Simulation summary

When rhombohedral YInSe2 [R3m, #160] is calculated with HSE06, the electronic dielectric constant is 8.40, the refractive index is 2.90, the Δn is 0.263, the reflectivity below the band gap is 0.237 and the electronic polarizability volume is 19.2 Å³ per formula unit.